| Formula | Symmetry | Case | Method | Remark | Result |
|---|---|---|---|---|---|
| amorphous InGaZnO₄ with 6.9 OH/nm² | - | band of the Zn-O stretch of OH bonded to two Zn (one mode per cell) at the reacting site after the step O-AlCl2* + H2O → O-AlCl(OH)* + HCl (earlier: AlCl3 monomer binds at O-H and loses Cl as HCl), 1.2 nm² per periodic cell | PBEsol | such values missed their lab check in r2SCAN+rVV10; one small patch, and a learned potential made the glass; the product may have lower forms; less sure, as it couples to atoms that were held | harmonic frequency 375 1/cm |
| hydroxylated hexagonal La2O3(0001), with 10.0 OH per nm² | - | band of the bend of OH bonded to three La (the highest in wavenumber of 3 such; one mode per cell) at the reacting site after the step O-HfCl3* + H2O → O-HfCl2(OH)* + HCl (earlier: HfCl4 binds at O-H and loses Cl as HCl), 1.2 nm² cell | PBEsol | such values missed their lab check in r2SCAN+rVV10; one of several forms of this termination; the product may have lower forms | harmonic frequency 744 1/cm |
| bare Mo(110) | - | gain peak (mostly the symmetric C-H stretch of CH3 bonded to C) in the infrared difference spectrum (after less before, reacting groups only, field normal to the surface, 20 cm-1 line width) of the step Ru(dmbd)(CO)3 → Ru(dmbd)(CO)2* + CO* (dmbd = 2,3-dimethylbutadiene), 1.1 nm² cell | r²SCAN+rVV10 | such values missed their lab check in r2SCAN+rVV10; the product may have lower forms | harmonic frequency 3015 1/cm |
| amorphous Si3N4 with 4.3 F and 4.3 NH per nm² | - | band of the Si-N stretch of NH bonded to two Si (mixed with the Si-F stretch of F bonded to Si; one mode per cell), 1.2 nm² per periodic cell | r²SCAN+rVV10 | such values missed their lab check in r2SCAN+rVV10; one small patch, and a learned potential made the glass | harmonic frequency 933 1/cm |
| hydroxylated m-HfO₂(1̄11) surface (OH coverage: 2.3 nm⁻² terminal, 2.3 nm⁻² bridging) | - | band of the Si-O stretch of O bonded to three Hf and Si (mixed with the Hf-O stretch of O bonded to Hf and Si; one mode per cell) at the reacting site after the step O-H* + Si(nPr)Cl3 → O-Si(nPr)Cl2* + HCl, 1.3 nm² per periodic cell | r²SCAN+rVV10 | such values missed their lab check in r2SCAN+rVV10; the product may have lower forms | harmonic frequency 596 1/cm; ω_harm (D in place of H) 586 1/cm |
| hydroxylated α-Al₂O₃(0001) slab bearing 15.3 bridging OH per square nanometer of surface | - | band of the rock of CH3 bonded to Si (mixed with the bend of OH bonded to two Al; the highest in wavenumber of 3 such; 3 modes per cell) at the reacting site before the step O-SiMe3* + AlMe3 → O-AlMe2* + SiMe4 (earlier: SiMe3(NMe2) binds at O-H and loses NMe2 as HNMe2), 1.4 nm² per periodic cell | PBEsol | such values missed their lab check in r2SCAN+rVV10 | intensity-weighted mean harmonic frequency 810 1/cm |
| α-cristobalite SiO2(101) with 4.9 single silanols per nm² | - | band of the rock of CH2 bonded to C and Zn (mixed with the rock of CH3 bonded to C; one mode per cell) at the reacting site after the step Hf-O-H* + ZnEt2 → Hf-O-ZnEt* + C2H6 (earlier: HfCl4 binds at O-H and loses Cl as HCl, then H2O replaces the grafted group's Cl with OH, releasing HCl (three times)), 1.6 nm² cell | r²SCAN+rVV10 | such values missed their lab check in r2SCAN+rVV10; the product may have lower forms | harmonic frequency 637 1/cm; ω_harm (D in place of H) 489 1/cm |
| 4H-SiC | - | (Mg_{Si}–Ti_{Si}) defect complex, 4H polytype, charge -1, C1 symmetry, local vibrational mode: the highest of 4, mostly of atoms other than the defect's Mg, in a phonon gap | r²SCAN | its lab check passed, but had no case like this | harmonic vibrational frequency 705 1/cm |
| rhombohedral LaAlO3 | R-3c | N on O's site next to a vacancy of O, charge +3, C1 symmetry, further mode above the host's phonon bands: the highest of 3, largest on an O with 2 Al and 3 La as neighbours | r²SCAN | - | harmonic vibrational frequency 862 1/cm |
| H-saturated Si(100)-2×1 (two H per dimer, one on each Si) | - | band of the rock of CH3 bonded to C (mixed with the skeletal bend at Mo bonded to three N and Si; skeletal bend at C bonded to three C and N; the 4th highest in wavenumber of 5 such; one mode per cell) at the reacting site after the step Si-H* + Mo(NtBu)2(NMe2)2 → Si-Mo(NtBu)2(NMe2)* + HNMe2, 1.2 nm² per periodic cell | PBEsol | the product may have lower forms | harmonic frequency 527 1/cm |
| clean Ru(0001) | - | band of the rock of CH3 bonded to two Ru (the lower in wavenumber of 2 such; one mode per cell) at the reacting site after the step AlMe3 → AlMe2* + Me*, 1.0 nm² per periodic cell | r²SCAN+rVV10 | such values missed their lab check in r2SCAN+rVV10; the product may have lower forms | harmonic frequency 642 1/cm; ω_harm (D in place of H) 483 1/cm |
| HfZrO4 | Pc | W on Hf's site next to interstitial H, polar orthorhombic phase, Hf and Zr in alternate (001) planes, charge -2, C1 symmetry, local vibrational mode: the 3rd highest of 3 | RPBE at r²SCAN's lattice | may lie within the host's longitudinal optical band | harmonic vibrational frequency 770 1/cm |
| GaSb | - | (Vac_{Sb}–Hᵢ) defect complex, charge +2, C3v symmetry, local vibrational mode: the highest of 2, mainly a stretch of Ga-H | RPBE at r²SCAN's lattice | - | harmonic frequency calculated in the 64-atom host supercell with one k-point 1637 1/cm |
| AlN | - | (Nᵢ–Nᵢ) defect complex, charge -2, Cs symmetry, local vibrational mode: the highest of 2 | PBEsol at r²SCAN's lattice | - | harmonic vibrational frequency 1034 1/cm |
| Ge | - | (Al_{Ge}–Liᵢ) defect complex, at the measured lattice, charge 0, C3v symmetry, local vibrational mode: the 3rd highest of 4, 2-fold degenerate | HSE06 | - | harmonic frequency calculated in the 64-atom host supercell with one k-point 352 1/cm |
| alpha-quartz GeO2 | P3121 | F on O's site next to interstitial H, charge 0, C1 symmetry, local vibrational mode: the highest of 3, mainly a stretch of Ge-H | r²SCAN | - | harmonic vibrational frequency 2345 1/cm; ω_harm (defect H → D) 1669 1/cm |